DFT results

Calculations on the reaction Si-N + NH3 → Si-NH2 + H-N of one molecule with one Si-N bond in amorphous Si2N2O (at one 1.76 Å bond picked for a low transition state, with the attacked Si bonded to 2 O and 2 N, and the leaving N to 3 Si at angles of 116° and 130° to the bond) with r²SCAN+rVV10 (remark: a learned potential made the glass; rough, as the saddle's unstable mode wasn't resolved) yield a zero-point correction to the transition-state energy (relative to the free gas and the empty glass) of 0.13 eV.
Calculations on the reaction O-H* + HfI4 → O-HfI3* + HI (first ligand exchange) on hydroxylated monoclinic HfO2(-111) with 2.3 terminal and 2.3 bridging OH/nm² (1.31 nm² slab cell) with r²SCAN+rVV10 yield a zero-point correction to the transition-state energy (relative to the separated reactants) of -0.15 eV and a zero-point correction to the reaction energy (from the separated reactants to the separated products) of -0.15 eV.
Calculations on the reaction MoO2Cl2 → MoOCl2* + O* (dissociative adsorption) on bare Al(111) (1.10 nm² cell) with r²SCAN+rVV10 (remark: other bonds change too; the saddle covers only a later part of the step) yield a zero-point correction to the transition-state energy (relative to the separated reactants) of 0.01 eV.
Calculations on the etch step (*Si)2GeCl2 + Cl(g) → (*Si)GeCl3 + *Si• (Cl• breaking the Ge-Si back bond, from the Ge side; once the site has reacted with 1 Cl2) on Si0.5Ge0.5(100) 2×1 with a single Cl bonded to each dimer atom (four-coordinate germanium site, initial bond distances 2.14 and 2.24 Å to chlorine, 2.37 and 2.46 Å to silicon, 1.22 nm² cell) with r²SCAN+rVV10 (remark: includes the strain of a crowded layer; its electronic state is in doubt; one random arrangement of the alloy; the etchant has already bound at the start; the saddle may be that of another motion; without the halogen atom's spin-orbit coupling) yield a zero-point correction to the transition-state energy (relative to the separated reactants) of 0.00 eV.
With r²SCAN+rVV10, we obtain for the reaction P-O + NH3 → P-NH2 + H-O of one molecule with one P-O bond in P-doped silica glass (PSG, atomic P/Si = 1/8, Si32P4O74 supercell) (one typical site, d(P–O) = 1.57 Å, ∠P–O–Si = 134°, attacked P coordination 4 O, leaving O coordination 1 P + 1 Si) (remark: the glass is a bond-switching model; the highest of 2 saddles; the H passes by way of another atom; a higher saddle may lie on the way) a zero-point correction to the transition-state energy (relative to the free gas and the empty glass) of -0.01 eV.
With r²SCAN+rVV10, we obtain for the reaction Si-O + HCl → Si-Cl + H-O of one molecule with one Si-O bond in organosilicate glass (SiCOH) with CH2 as a quarter of its bridges (modelled as Si32C16O48H32) (at one 1.63 Å bond picked for a low transition state, with the attacked Si bonded to 3 O and 1 C, and the leaving O to 2 Si at an angle of 130° to the bond) (remark: the glass is a bond-switching model; rough, as the saddle's unstable mode wasn't resolved; the attacked bond doesn't fully break) a zero-point correction to the transition-state energy (relative to the free gas and the empty glass) of 0.10 eV.
With r²SCAN+rVV10, we obtain for the reaction Si-N + NH3 → Si-NH2 + H-N of one molecule with one Si-N bond in amorphous Hf2Si2O5N2 (at one 1.72 Å bond picked as typical, with the attacked Si bonded to 2 O and 2 N, and the leaving N to 3 Si at angles of 109° and 128° to the bond) (remark: a learned potential made the glass; other bonds change too; the attacked bond doesn't fully break) a zero-point correction to the transition-state energy (relative to the free gas and the empty glass) of -0.01 eV and a zero-point correction to the reaction energy (from the free gas and the empty glass) of 0.15 eV.
With r²SCAN+rVV10, we obtain for the reaction Zn-O + H2O → Zn-OH + H-O of one molecule with one Zn-O bond in amorphous Zn2SiO4 (at one 2.09 Å bond picked for a low product, with the attacked Zn bonded to 4 O, and the leaving O to 1 Si and 2 Zn at angles of 97° and 137° to the bond) (remark: a learned potential made the glass; rough, as the saddle's unstable mode wasn't resolved; a higher saddle may lie on the way) a zero-point correction to the transition-state energy (relative to the free gas and the empty glass) of 0.05 eV.
Calculations on the reaction Hf-O + HCl → Hf-Cl + H-O of one molecule with one Hf-O bond in HfSiO4 in the amorphous state (for one 2.16 Å bond chosen as representative, with 7 O around the Hf under attack and 1 Si plus 2 Hf around the leaving O, at 91° and 137° to the bond) with r²SCAN+rVV10 (remark: a learned potential made the glass; rough, as the saddle's unstable mode wasn't resolved; the attacked bond doesn't fully break) yield a zero-point correction to the transition-state energy (relative to the free gas and the empty glass) of 0.04 eV.
With r²SCAN+rVV10, we obtain for the reaction O-H* + Si2Cl6 → O-Si(SiCl3)Cl2* + HCl (first ligand exchange; SiCl3 = trichlorosilyl) on amorphous InGaZnO4 with 6.9 OH per nm² (1.16 nm² cell) (remark: one patch of a glass that a learned potential made) a zero-point correction to the transition-state energy (relative to the separated reactants) of 0.01 eV and a zero-point correction to the reaction energy (from the separated reactants to the separated products) of -0.09 eV.
With r²SCAN+rVV10, we obtain for the reaction Si-CH3 + H2S → Si-SH + CH4 of one molecule with one Si-CH3 bond in amorphous hydrogenated silicon carbonitride (a-SiCN:H) containing 39 at.% hydrogen (Si36N22C28H54 model) (single site chosen for a low-energy product: bond length 1.87 Å, Si under attack with 2 N and 2 C neighbors, departing C with 3 H and 1 Si neighbors and angles to the bond of 109°, 110° and 114°) (remark: the glass is a bond-switching model; other bonds change too) a zero-point correction to the transition-state energy (relative to the free gas and the empty glass) of -0.02 eV.
Calculations on the reaction Si-O + HF → Si-F + H-O of one molecule with one Si-O bond in organosilicate glass (SiCOH) with one methyl group to three Si (modelled as Si30C10O55H30) (at one 1.6 Å bond picked as typical, with the attacked Si bonded to 4 O, and the leaving O to 2 Si at an angle of 164° to the bond) with r²SCAN+rVV10 (remark: the glass is a bond-switching model; the highest of 2 saddles; a higher saddle may lie on the way) yield a zero-point correction to the transition-state energy (relative to the free gas and the empty glass) of 0.02 eV.
Calculations on the reaction Ti-O + H2O → Ti-OH + H-O of one molecule with one Ti-O bond in amorphous TiO2 (at one 2.02 Å bond picked as typical, with the attacked Ti bonded to 6 O, and the leaving O to 3 Ti at angles of 101° and 138° to the bond) with r²SCAN+rVV10 (remark: a learned potential made the glass; other bonds change too; rough, as the saddle's unstable mode wasn't resolved; the attacked bond doesn't fully break; a higher saddle may lie on the way) yield a zero-point correction to the transition-state energy (relative to the free gas and the empty glass) of 0.07 eV.
Calculations on the reaction La-O + H2O → La-OH + H-O of one molecule with one La-O bond in amorphous La2Si2O7 (at one 2.16 Å bond picked for a low transition state, with the attacked La bonded to 6 O, and the leaving O to 3 La at angles of 127° and 138° to the bond) with r²SCAN+rVV10 (remark: a learned potential made the glass; the attacked bond doesn't fully break; a higher saddle may lie on the way) yield a zero-point correction to the transition-state energy (relative to the free gas and the empty glass) of -0.01 eV.
Calculations on the reaction Si-C + H2 → Si-H + H-C of one molecule with one Si-C bond in SiOCN glass (H atomic fraction 11%, model stoichiometry Si40O40N18C10H14) (Si–C scission at a site chosen as representative, 1.84 Å bond, target Si bound to 1 O, 2 N and 1 C, leaving-group C to 2 H and 2 Si at 106°, 113° and 114° to the cleaved bond) with r²SCAN+rVV10 (remark: the glass is a bond-switching model; other bonds change too) yield a zero-point correction to the transition-state energy (relative to the free gas and the empty glass) of 0.19 eV.
With r²SCAN+rVV10, we obtain for the etch step (*N)2SiF2 + HF(g) → (*N)SiF3 + *NH (HF breaking the Si-N back bond; once the site has reacted with 1 HF; the site also has a dative bond to *NH2) on (0001) face of beta-Si3N4 bearing 6.0 fluorine atoms and 6.0 NH groups per square nanometer (periodic slab with a lateral area of 1.50 nm²) a zero-point correction to the transition-state energy (relative to the separated reactants) of 0.00 eV.
Calculations on the reaction Zr-O + H2 → Zr-H + H-O of one molecule with one Zr-O bond in ZrO2 in the amorphous state (one bond chosen as representative, 2.12 Å long, coordination 7 O at the attacked Zr and 3 Zr at the leaving O, angles to the bond at that O 107° and 108°) with r²SCAN+rVV10 (remark: a learned potential made the glass; other bonds change too; the attacked bond doesn't fully break) yield a zero-point correction to the transition-state energy (relative to the free gas and the empty glass) of 0.16 eV and a zero-point correction to the reaction energy (from the free gas and the empty glass) of 0.27 eV.
With r²SCAN+rVV10, we obtain for the reaction Si-Si + HCl → Si-Cl + H-Si of one molecule with one Si-Si bond in hydrogenated amorphous SiC with 42 atomic percent hydrogen (simulated as Si40C44H60) (at a single typical bond 2.4 Å long, where the attacked atom has 1 Si–H, 1 Si–C and 2 Si–Si bonds and the leaving atom has 3 Si–C and 1 Si–Si, its back-bonds at 89°, 111° and 119° to the reacting bond) (remark: the glass is a bond-switching model; other bonds change too; the highest of 2 saddles) a zero-point correction to the transition-state energy (relative to the free gas and the empty glass) of 0.05 eV.
With r²SCAN+rVV10, we obtain for the etch step (*Si)SiI3 + I(g) → *Si• + SiI4(g) (I• breaking the last Si-Si back bond) on Si(111) with a full layer of H, one on each top Si atom (lateral cell area of 1.15 nm²) (remark: its electronic state is in doubt; without the halogen atom's spin-orbit coupling) a zero-point correction to the transition-state energy (relative to the separated reactants) of -0.03 eV.
With r²SCAN+rVV10, we obtain for the reaction Al-O + H2O → Al-OH + H-O of one molecule with one Al-O bond in Al2O3 in the amorphous state (single reaction site picked for a low TS: breaking bond 1.72 Å, first shell of attacked Al 4 O, first shell of leaving O 3 Al, angles to the bond at leaving atom 127° and 148°) (remark: a learned potential made the glass; other bonds change too; the attacked bond doesn't fully break; includes a lasting rearrangement of the glass; a higher saddle may lie on the way) a zero-point correction to the transition-state energy (relative to the free gas and the empty glass) of 0.04 eV.
Calculations on the reaction C4H7O* + H2O → butanal + OH* at a full inhibitor layer of butanal (bound by butanal → C4H7O* + ½ H2; 4.0 per nm²) on bare W(110) (1.48 nm² cell) with r²SCAN+rVV10 yield a zero-point correction to the transition-state energy (relative to the separated reactants) of 0.05 eV.
With r²SCAN+rVV10, we obtain for the reaction O-H* + GaMe3 → O-GaMe2* + CH4 (first ligand exchange) on hydroxylated wurtzite ZnO(0001) (5.6 bridging OH nm⁻²) (1.08 nm² slab cell) (remark: the polar slab has an unscreened field) a zero-point correction to the transition-state energy (relative to the separated reactants) of -0.05 eV and a zero-point correction to the reaction energy (from the separated reactants to the separated products) of 0.01 eV.
With r²SCAN+rVV10, we obtain for the reaction OH* + aniline → NHPh* + H2O on wurtzite CoO(0001) with 5.7 bridging OH per nm² (a model of cobalt's native oxide) (1.40 nm² cell) a zero-point correction to the transition-state energy (relative to the separated reactants) of -0.04 eV.
With r²SCAN+rVV10, we obtain for the reaction Si-CH3 + H2 → Si-H + CH4 of one molecule with one Si-CH3 bond in amorphous organosilicate dielectric (SiCOH) averaging 0.67 methyl groups per silicon atom (simulated as Si27C18O45H54) (one typical bond, r = 1.83 Å, θ(Si–C–X) = 109°/110°/113°, nearest neighbors of attacked Si: 3 O and 1 C, of leaving C: 3 H and 1 Si) (remark: the glass is a bond-switching model; other bonds change too) a zero-point correction to the transition-state energy (relative to the free gas and the empty glass) of 0.14 eV.